* Ta2W3Si10 (001) surface in C2/m, #12, 10.2 Å thick: DFT (LDA) N(E) within ~0.2 eV of EF 0.397 states/eV per atom
* PbTe3 in P4/nmm, (100) surface, 11.2 Å film: DFT-PBEsol N(E) within ~0.2 eV of EF 0.384 states/eV per atom
* Ca3MgIn (001) surface in Cmcm, #63, 10.9 Å thick: DFT-PBEsol N(E) within ~0.2 eV of EF 0.712 states/eV per atom
* VWGe4 in C2/m, (110) surface, 9.1 Å film: DFT (LDA) N(E) within ~0.2 eV of EF 0.614 states/eV per atom
* PdZn3 in Pm-3m, (111) surface, 8.8 Å film: DFT-r2SCAN N(E) within ~0.2 eV of EF 0.436 states/eV per atom
* TiAgIn, thin film exposing the (11-20) face, ≈9 Å thick, Ag → Mg substitution at the outermost Ag sites: DFT-HSE06 N(E) within ~0.2 eV of EF 0.300 states/eV per atom, spin polarization P close to the Fermi level -1.82 %, largest on-site spin moment 1.498 μB
* WIr2In (110) surface in P4/mmm, #123, 8.1 Å thick: DFT-r2SCAN (remark: doubtful) N(E) within ~0.2 eV of EF 0.684 states/eV per atom
* MgSc5Se6 (010) surface in C2/m, #12, 11.5 Å thick: DFT-r2SCAN N(E) within ~0.2 eV of EF 0.565 states/eV per atom
* Rh2NiAl (110) surface in Fm-3m, #225, 6.2 Å thick: HISS N(E) within ~0.2 eV of EF 0.280 states/eV per atom, spin polarization P close to the Fermi level -33.40 %, largest on-site spin moment 1.426 μB
* TiNbV in P4/nmm, (110) surface, 8.9 Å film: SCAN+rVV10 N(E) within ~0.2 eV of EF 1.412 states/eV per atom
* neptunium diarsenide (NpAs2) in P4/nmm, #129, (100) facet, 3.9 Å thick: DFT-r2SCAN N(E) within ~0.2 eV of EF 0.864 states/eV per atom, spin polarization P close to the Fermi level 59.40 %, largest on-site spin moment 3.348 μB
* TiNbO4, thin film exposing the (110) face, thickness ≈ 7 Å, indexed as {100} in the underlying tetragonal cell, S substituted for the outermost O: DFT-PBEsol N(E) within ~0.2 eV of EF 0.475 states/eV per atom
* Y2CuTe, thin film exposing the (010) face, thickness ≈ 11 Å, indices referred to the ordered cell: GAM N(E) within ~0.2 eV of EF 1.008 states/eV per atom
* NbRuNiAl in I-4m2, (100) surface, 4.0 Å film: DFT-PBEsol N(E) within ~0.2 eV of EF 0.766 states/eV per atom
* ordered Ta0.5Nb0.5W (110) surface in Fm-3m, #225, 11.3 Å thick: WC N(E) within ~0.2 eV of EF 0.804 states/eV per atom
* CaZn3Ga in I4mm, #107: HISS N(E) within ~0.2 eV of EF 0.334 states/eV per atom
* NbRhAu (110) surface in I4mm, #107, 7.1 Å thick: DFT-PBEsol N(E) within ~0.2 eV of EF 0.775 states/eV per atom
* Ir2PdGa3 (110) surface in P4/mmm, #123, 10.3 Å thick: DFT-PBEsol N(E) within ~0.2 eV of EF 0.454 states/eV per atom
* Sr3AgIn, thin film exposing the (001) face, thickness ≈ 11 Å, indexed as {110} in the underlying tetragonal cell, Tl substituted for the outermost In: DFT-r2SCAN (remark: doubtful) N(E) within ~0.2 eV of EF 0.913 states/eV per atom
* Sn3Sb2As in I4/mmm, #139: HSE12 N(E) within ~0.2 eV of EF 0.345 states/eV per atom
* RuRh4Al5 (110) surface in P4/mmm, #123, 4.2 Å thick: DFT-r2SCAN N(E) within ~0.2 eV of EF 0.614 states/eV per atom
* Sr2Ag2In in P4/mbm, (100) surface, 8.1 Å film: DFT-HSE06 (remark: doubtful) N(E) within ~0.2 eV of EF 0.523 states/eV per atom
* Sc2Pd2Sn (0001) surface in R-3m, #166, 9.8 Å thick: DFT-PBEsol N(E) within ~0.2 eV of EF 0.763 states/eV per atom
* Y6Au5Sn in Cmmm, (010) surface, 15.2 Å film: DFT-r2SCAN N(E) within ~0.2 eV of EF 0.527 states/eV per atom
* Sc2ZrZn in P4/mmm, (110) surface, 9.0 Å film: DFT-PBEsol N(E) within ~0.2 eV of EF 1.021 states/eV per atom
* Fe4ZnGa (010) surface in C2/m, #12, 4.0 Å thick: optB88-vdW N(E) within ~0.2 eV of EF 0.955 states/eV per atom, spin polarization P close to the Fermi level -39.81 %, largest on-site spin moment 2.619 μB
* Y3PdZn3Ge2 in P-62m, #189: DFT-HSE06 N(E) within ~0.2 eV of EF 0.279 states/eV per atom
* Ir2PdSi2 in P4/mbm, #127: HSEsol+SOC N(E) within ~0.2 eV of EF 0.262 states/eV per atom
* NiCu (100) surface in Pnma, #62, 3.5 Å thick: DFT-r2SCAN N(E) within ~0.2 eV of EF 0.724 states/eV per atom, spin polarization P close to the Fermi level -58.91 %, largest on-site spin moment 0.863 μB
* calcium (Ca), thin film exposing the (0001) face, ≈13 Å thick, Ca → Cd substitution at the outermost Ca sites: DFT (LDA) N(E) within ~0.2 eV of EF 1.008 states/eV per atom
* ScHf2Si2 in P4/mbm, (100) surface, 3.5 Å film: HSE03+SOC N(E) within ~0.2 eV of EF 0.934 states/eV per atom
* Au8Ag3In2 (110) surface in Cmmm, #65, 21.0 Å thick: DFT-HSE06 N(E) within ~0.2 eV of EF 0.250 states/eV per atom